Simulation summary

amorphous HfO$_2$ with 6.7 OH per 100 Å² of surface, tetrakis(dimethylamido)hafnium adsorbed on a full inhibitor layer of iodoethane (bound by EtI → C2H5* + I*; 1.7 per nm²), less one molecule per cell,, surface cell area 1.19 nm², p = 10 Pa | transition-state theory on optB88-vdW//r2SCAN+rVV10 (remark: not checked against measurements; one patch of a glass that a learned potential made; with estimated vibrations) | log10 of the equilibrium fractional coverage by the intact molecule at 250 °C, ignoring reactions -3.8